First-principles data

1. free-standing Hf₀.₅Zr₀.₅O₂ slab (parent phase: polar orthorhombic Pca21, orientation: (100), cation layers: 6), 2 NH₃ adsorbed for every 26 Å² of each face, alternately stacked Hf and Zr planes, polar direction parallel to c: one-shot HSE06 on r2SCAN+rVV10 orbitals and geometries (remark: not checked against measurements; sensitive to the arrangement of H; the k-mesh can miss a band edge) ionisation energy (polarization's positive face) 4.27 eV, ionisation energy (polarization's negative face) 4.99 eV
2. free-standing ZrO₂ slab (parent phase: polar orthorhombic Pca21, orientation: (010), cation layers: 3), polar axis: c, adsorbates: none: one-shot HSE06 on r2SCAN+rVV10 orbitals and geometries (remark: not checked against measurements; it may have no barrier to the lower form; only metastable; the k-mesh can miss a band edge) ionisation energy (face with the higher vacuum level) 8.10 eV, ionisation energy (face with the lower vacuum level) 7.78 eV, electron affinity (face with the higher vacuum level) 3.19 eV, electron affinity (face with the lower vacuum level) 2.86 eV, theoretical band gap (counting any surface states) 4.9 eV
3. free-standing HfO₂ slab (parent phase: polar orthorhombic Pca21, orientation: (101), cation layers: 6), polar axis: c, adsorbates: none: one-shot HSE06 on r2SCAN+rVV10 orbitals and geometries (remark: this method missed its lab check; it may have no barrier to the lower form; only metastable; the k-mesh can miss a band edge) ionisation energy (from the bulk band edge, polarization's positive face) 6.44 eV, ionisation energy (from the bulk band edge, polarization's negative face) 8.53 eV
4. free-standing (110) film of 7 cation layers cut from zinc blende (F-43m) AlN, 4.4 x 4.4 x 4.4 Å reference cell for hkl, uncovered surfaces: one-shot HSE06 on r2SCAN+rVV10 orbitals and geometries (remark: not checked against measurements; the k-mesh can miss a band edge) ionisation energy (mean of both faces) 6.39 eV, electron affinity (mean of both faces) 2.57 eV, theoretical band gap (counting any surface states) 3.8 eV
5. self-supporting (101)-cut sheet of tetragonal anatase (I41/amd) TiO₂ made up of 3 layers of cations, without adsorbed species: r2SCAN+rVV10 (remark: not checked against measurements; the k-mesh can miss a band edge) ionisation energy (mean of both faces) 7.81 eV, electron affinity (mean of both faces) 4.90 eV, theoretical band gap (counting any surface states) 2.9 eV
6. M-phase (P21/c) HfO₂ (-111) film with 6 layers of metal ions and vacuum on both sides, bare, doped with 1 La for Hf and 1 F for O per 44 Å² cell, dopants in the second cation layer: one-shot HSE06 on r2SCAN+rVV10 orbitals and geometries (remark: not checked against measurements; the k-mesh can miss a band edge) ionisation energy (face near the dopants) 7.78 eV, ionisation energy (far face) 7.30 eV, electron affinity (face near the dopants) 2.62 eV, electron affinity (far face) 2.14 eV, theoretical band gap (counting any surface states) 5.2 eV
7. free-standing (001) nanosheet of β-Ga₂O₃ (C2/m) containing 6 layers of cations, Miller indices referred to a 12.2 × 3.0 × 5.8 Å cell, under -2% biaxial strain, clean surfaces: r2SCAN+rVV10 (remark: the same calculation in HSE06 missed its lab check; the k-mesh can miss a band edge) ionisation energy (from the bulk band edge, mean of both faces) 8.37 eV
8. M-phase (P21/c) ZrO₂ (-111) film with 6 layers of metal ions and vacuum on both sides, bare slab, 2 Al_Zr + 1 V_O per 44 Å² cell, Al in the topmost cation layer: r2SCAN+rVV10 (remark: not checked against measurements; the k-mesh can miss a band edge) ionisation energy (face near the dopants) 6.68 eV, ionisation energy (far face) 6.56 eV, electron affinity (face near the dopants) 3.07 eV, electron affinity (far face) 2.96 eV, theoretical band gap (counting any surface states) 3.6 eV